First-principles data

1. Mg2Y/β-Ga2O3(010) stack: r²SCAN γ_int -3.18 J/m2